## the fourth transition state in the aqueous cleavage of the Ge-Ge bond of Ge(OH)F2-GeH3 (a cluster model of germanium) by HF2⁻, 3 further explicit waters, etchant at 1 mol/L, associative path; at this point: 2 H transfers
B3LYP-D4/C-PCM results
internuclear distance of the scissile Ge–Ge bond to the leaving group: 4.757 Å
magnitude of the imaginary wavenumber: 229 cm^-1

## extra tungsten atom in a borosilicate glass with four B to 15 Si atoms, total charge +3, E_F halfway between the band edges, sample mean over cells with the metal at each cell's lowest-energy site
DFT (r2SCAN) results
remark: not checked against measurements; the glass is a bond-switching model
heat of solution relative to bulk W: 10.28 eV
incorporation energy relative to an isolated W atom: 2.35 eV

## interstitial H near the a-La2O3/a-SiO2 interface, amorphous La2O3 layer, 4.0 Å away from interface 1, bonded to 1 oxygen when the charge is +2 and to 2 lanthanum when it is -1
DFT (r2SCAN) results
remark: one site in one model; the H stays a proton, with its electrons on the stack's own atoms; not converged with the cell's size; a charge may be bound only by the small cell; its depth differs with its charge; the same calculation in HSE06 missed its lab check
effective correlation energy U_eff at charge state +1: 3.13 eV

## hydroxylated monoclinic HfO2(001), with 7.6 bridging OH per nm², then modified (OH replaced by Cl: 1.9 per nm²), recoil ejection of HfCl from the surface, COM kick to HfCl along the outward normal, 5 Hf-O bonds to slab, group's Hf at depth 2.25 Å from topmost atom, A_cell = 1.06 nm², T = 0 K
RPBE on r2SCAN geometries results
remark: not checked against measurements
neutral HfCl removal energy at frozen geometry: 18.13 eV

## NH2- and NH-covered beta-phase Si3N4(0001) (6.0 and 6.0 per nm², respectively), N atom (in a molecule with no bond to the surface; bonded to 2 C and Ta; N-C 1.45 to 1.46 Å, N-Ta 1.98 Å) of intact adsorbed Ta(NMe2)5, adsorbate coverage of 0.67 per nm²
PBEsol ΔSCF on r2SCAN+rVV10 geometries results
remark: its lab check passed, but had no case like this
N 1s core-level binding energy (CLBE, from the surface's pre-adsorption vacuum level, aligned to one measured peak): 402.46 eV
E_B(N 1s) − E_B(substrate N 1s): 1.91 eV

## ruthenium (space group P63/mmc), ordered substitutional alloy with Y occupying 1/16 of the Ru sites, cell formula Ru15Y, SG P-6m2, charge 0, tensile axis [0001], other σ_ij = 0
DFT (r2SCAN) results
remark: run without spin, though a magnetic state lies lower at the highest stress
transverse strain along [2-1-10] at 1% tensile strain: -0.2 %
transverse strain along [2-1-10] at 2.5% tensile strain: -0.6 %
transverse strain along [2-1-10] at 5% tensile strain: -1.1 %
transverse strain along [2-1-10] at 7.5% tensile strain: -1.5 %
transverse strain along [2-1-10] at 10% tensile strain: -2.0 %
transverse strain along [2-1-10] at 12.5% tensile strain: -2.4 %

## stibnite antimony trisulfide (space group Pnma), Ag at an interstitial site
hybrid DFT (HSE06) results
remark: a lower state may be missing; less sure for a partly filled d or f shell; this method missed its lab check
trap level E_t − E_v (+/3+): 0.35 eV
trap depth E_c − E_t (+/3+): 1.48 eV
trap level E_t − E_v (-/+): 1.40 eV
trap depth E_c − E_t (-/+): 0.44 eV

## Al2O3 (amorphous) on Ga2O3(-201) (β phase), Al atom (bonded to 4 O at 1.73 to 1.78 Å; 2.2 Å from the defect's centre; 2.9 Å into the amorphous Al2O3 from the interface) at an O vacancy (charge +2; 1.0 Å into the amorphous Al2O3 from the interface) in a stack
HSE06 ΔSCF results
remark: atoms' shifts narrowly missed their lab check; one small model of the interface; the glass has partly ordered; the frozen core made Al's shifts 12% off in test molecules
Al 2p binding energy shift with respect to the same atom without the defect: 1.11 eV

## P vacancy near the pseudomorphic In0.5Ga0.5P/GaAs(001) interface, in the In0.5Ga0.5P, 0.7 Å away from interface 1, site bonded to 3 gallium and 1 indium atoms
hybrid DFT (HSE06) results
remark: one site in one model; one charge is only metastable; includes a wider rearrangement of the stack; not converged with the cell's size; this method missed its lab check; includes rebonding
configuration coordinate displacement ΔQ for the -1/-3 transition: 10.0 amu^½ Å

## an extra Ag atom in amorphous Al2O3, charge 0, mean over cells
DFT (r2SCAN) results
remark: a learned potential made the glass
Bader charge on the silver (Ag) atom before migration: 0.11 e
total spin moment at the initial state (IS) of the hop: 1 Bohr magnetons
minimum Ag–neighbour separation at the beginning of the migration path: 2.37 Å
elastic strain energy of the glass network at the start of migration: 0.36 eV

## (OH + H)/AlN(10-10) at a coverage of one OH on each surface Al and one H on each surface N, reaction O-H* + TiCl4 → O-TiCl3* + HCl (first ligand exchange), computational cell spanning 0.93 nm^2
transition-state theory on HSE06-D3(BJ)//r2SCAN+rVV10 results
remark: r2SCAN+rVV10 missed its lab check on barriers; a higher saddle may lie on the way; other bonds change too
base-10 log of the elementary-step rate constant, in s⁻¹, from the adsorbed initial state at 100 °C: 0.2
base-10 log of the elementary-step rate constant, in s⁻¹, from the adsorbed initial state at 200 °C: 2.8
base-10 log of the elementary-step rate constant, in s⁻¹, from the adsorbed initial state at 300 °C: 4.5
base-10 log of the elementary-step rate constant, in s⁻¹, from the adsorbed initial state at 400 °C: 5.7

## OH⁻-mediated Si–Ge bond scission in the SiGe model cluster SiF3-Ge(GeH3)3 in water, explicit solvation by 3 further H2O, 1 mol dm⁻³ etchant, by an associative mechanism
r2SCAN-D4/SMD//B3LYP-D4 results
remark: this method missed its lab check
Gibbs free energy of INT4 relative to the separated reactants (bond broken, new group on the centre) at 25 °C: -59.5 kJ/mol
Gibbs energy ΔG of the post-reactive complex relative to the reactants at infinite separation (25 °C): -143.7 kJ/mol

## zinc-blende ZnSe (space group F-43m), F on Se's site, charge +1, F relaxed off the site, no free-carrier scattering, 1e20 defects/cm³
r2SCAN + T-matrix and Boltzmann transport results
remark: this method missed its lab check on dopants that give free carriers; the defect's scattering is probably a little low; rough, as a distortion around the defect is nearly unstable
phononic thermal conductivity k_ph at 200 K: 11.5 W/(m K)
phononic thermal conductivity k_ph at 400 K: 6.99 W/(m K)
phononic thermal conductivity k_ph at 600 K: 5.00 W/(m K)

## a-InGaZnO4 at a low density of 5.24 g/cm³, Ga atom (bonded to 4 O; 2.83 Å from the defect) at an O vacancy (charge +2; the missing O was bonded to 1 In, 1 Ga and 1 Zn; nearest metals Ga at 2.4 Å, In at 2.5 Å, Zn at 2.6 Å, Ga at 2.8 Å and Zn at 3.3 Å)
DFT (r2SCAN) results
remark: such values missed their lab check; a learned potential made the glass
⁷¹Ga quadrupolar coupling constant C_Q: -13.1 MHz
asymmetry η_Q of the quadrupole coupling tensor: 0.59

## hexagonal Ti2AlN (space group P63/mmc), Mn+1AXn (MAX) phase, pulled along [10-10], remaining stress components fully relaxed
DFT (r2SCAN) results
transverse strain along [-12-10] at 1% tensile strain: -0.1 %
transverse strain along [-12-10] at 2.5% tensile strain: -0.3 %
transverse strain along [-12-10] at 5% tensile strain: -0.6 %
transverse strain along [-12-10] at 7.5% tensile strain: -0.9 %
transverse strain along [-12-10] at 10% tensile strain: -1.1 %
transverse strain along [-12-10] at 12.5% tensile strain: -1.3 %

## Hf (space group P63/mmc), Fe migration by the interstitial mechanism
optB86b-vdW on r2SCAN geometries results
remark: not checked against measurements
solution energy at the highest saddle point, relative to bulk Fe: 1.61 eV

## dimerized Si(100) slab (2×1 reconstruction, one terminal H per dimer atom), gain peak (mostly the Si-H stretch of SiH bonded to three Si; the higher in wavenumber of 2 such) in the infrared difference spectrum (after less before, reacting groups only, field normal to the surface, 20 cm-1 line width) of the step Si-H* + CoCp2 → Si-C5H5* + CoH(C5H5), slab model with a cell area of 1.2 nm²
r2SCAN+rVV10 results
remark: the product may have lower forms
harmonic vibrational frequency: 2198 cm^-1

## 2H-WS2:Te (P63/mmc, 6.25% S-site substitution, [Te] = 2.3×10²¹ cm⁻³), layered bulk, neutral dopants in a periodic supercell, undoped r2SCAN+rVV10 lattice parameters, without SOC
r2SCAN on r2SCAN+rVV10 geometries results
remark: not checked against measurements
doped-to-undoped conduction band velocity ratio at the filling level for one electron per dopant, corrected for supercell band folding: 1.12
spectral weight of the unfolded conduction band at the hypothetical E_F for n = N_dopant: 93 %
Te character of the conduction band at the Fermi level corresponding to one electron per dopant: 3.3 %
fraction of the conduction band on the replaced host atom prior to doping, at the filling level for one electron per dopant: 2.6 %

## the reaction CH2CH2I* + O* → CH2ICH* + OH* on W(110)
r2SCAN+rVV10//rev-vdW-DF2 results
remark: not checked against measurements
surface reaction energy ΔE, each adsorbate in its own cell: 1.15 eV

## α-quartz silica, Hf-F pair (Hf_{Si}–F_{O}), energetically preferred configuration in each charge state
hybrid DFT (HSE06) results
remark: not checked against measurements
trap level E_t − E_v (-/+): 5.12 eV
dε(+1/-1)/dP, referenced to the VBM: 76 meV/GPa
pressure coefficient of E_C − ε(+1/-1): 29 meV/GPa

## dissociation of adsorbed HCOOH to adsorbed HCO and OH on the Mo(110) surface with PF3 preadsorbed at a coverage of 3.6 nm⁻², periodic surface cell of 1.12 square nanometres
optB88-vdW//rev-vdW-DF2 results
remark: the same calculation in rev-vdW-DF2 missed its lab check on clean surfaces' barriers; any barrier to entering the layer is left out
transition-state energy relative to the gas-phase reactant: -1.64 eV

## zinc oxide, S-N pair (S_{O}–N_{O}), charge +2, spin 1/2, about C1 symmetry, nucleus: Zn with 3 O at 1.91 to 1.95 Å and 1 S at 2.38 Å, 3.3 Å from the atom with the most spin
PBEsol on HSE06 geometries results
remark: the isotropic part lacks core polarization
isotropic hyperfine coupling constant of ⁶⁷Zn: -4.19 MHz
b(⁶⁷Zn) (hyperfine convention A∥ = a + 2b): 3.05 MHz

## the reaction Rh(cod)(Cp)* → Rh(cyclo[CCHCHCHCH])(cod)* + H* on Rh(111) precovered with 7.6 O per nm², 1.57 nm² cell, cod: 1,5-cyclooctadiene
harmonic transition-state theory on RPBE//rev-vdW-DF2 results
remark: the layer has a lower arrangement that the search missed; the layer rearranges into a higher form than its reference, and a lower one may exist; the search may have missed a lower arrangement of the layer; any barrier to entering the layer is left out; may be too fast, as any rise to the separated fragments isn't counted
log10(s_r) at 300 °C, with s_r the reactive sticking coefficient without blocking by the layer: -13.8

## the reaction Ni(Me-amd)2(g) + 2 HCHO(g) → Ni(s) + 2 C2H2(g) + 4 HCN(g) + 2 CO(g) + 7 H2(g), Me-amd: N,N'-dimethylacetamidinate
ωB97M-V with measured sublimation enthalpies results
remark: this method missed its lab check
heat of reaction at 298 K (ΔH): 9.21 eV

## a-In-Ga-O (cation ratio In:Ga = 1:2), O atom (bonded to 2 In and 2 Ga at 1.82 to 2.29 Å), quenched, defect-free, sample ID 6
HSE06 on r2SCAN geometries results
remark: such values missed their lab check; a learned potential made the glass
oxygen-17 quadrupolar coupling C_Q: -2.52 MHz

## Si dangling bond back-bonded to three Si atoms near the Si2N2O/Si(001) interface, 1.0 Å into the Si from interface 2, total charge 0, reaction: Si• + H2O → Si-OH + H
RPBE results
remark: one path at one site in one model; the bonds that change differ from those named; the released atom ends up bonded, not free; not checked against measurements
reverse barrier: 1.02 eV

## one Ag adatom at the A step of Zr(0001), the step with a square microfacet
transition-state theory on r2SCAN+rVV10 with PBEsol's prefactor results
remark: this method missed its lab check on barriers; the slab's magnetism may be an artefact
terrace hopping rate per path at 25 °C: 5.6e+10 s⁻¹

## hexagonal lanthanum oxide (space group P-3m1), C atom occupying a La lattice site, M_tot = 2 μ_B at q = -3, M_tot = 1 μ_B at q = -4
DFT (r2SCAN) results
remark: the same atoms are lower as another defect; such barriers missed their lab check, and real ones can be far lower
classical electron capture barrier at charge -3 from the configuration coordinate diagram: 0.02 eV
non-radiative electron-capture barrier by Marcus theory, starting from charge state -3: 0.02 eV

## gas-phase protolysis Ru(CH3)Cp(CO)2 + HBr → RuCpBr(CO)2 + CH4
ωB97M-V//ωB97X-D3(BJ) results
Eckart-barrier tunneling enhancement factor at the highest saddle point at 100 °C: 2.9
Eckart-barrier tunneling enhancement factor at the highest saddle point at 200 °C: 1.9
Eckart-barrier tunneling enhancement factor at the highest saddle point at 300 °C: 1.5
Eckart-barrier tunneling enhancement factor at the highest saddle point at 400 °C: 1.3

## otherwise clean GaAs(111)A-2x2, reaction PH3(g) + Cl* → PH2* + HCl(g) (exchange with a surface group; the molecule's H atom bonds to the surface group's Cl atom, and the rest of the molecule stays on the surface) at a surface Ga atom, H adsorbed on a neighbouring As atom, 1.66 nm² slab cell
RPBE//r2SCAN+rVV10 results
remark: not checked against measurements
ΔE_ads before reaction (negative if bound): -0.16 eV
ΔE_rxn from the separated reactants to the separated products: 1.19 eV
reaction energy to the adsorbed product state, referenced to the separated reactants, before desorption: 1.20 eV
ΔE_des of the gaseous product: 0.00 eV

## the gas-phase reaction Sc(MeCp)3 + NH3 → Sc(MeCp)2(NH2) + MeCpH
ωB97M(2)//PBE0-D3(BJ) results
remark: not checked against measurements
ΔrH(298 K): 17.2 kJ/mol

## second intermediate in the aqueous cleavage of the Si-Si bond of SiH-Si at a corner of a ten-atom cage cut from silicon and capped with H, as on a (111) face (a cluster model of silicon) by OH⁻, 3 further explicit waters, etchant at 1 mol/L, associative path; at this point: with the bond broken and a new group on the center
ωB97M-V/SMD//B3LYP-D4 results
Si-Si WBO (bond to leaving group): 0.36
charge of the central Si in Knizia's intrinsic atomic orbital scheme: 0.58 e
leaving-silicon IAO charge: -0.17 e
bond order (Wiberg) of the new Si–O linkage: 0.56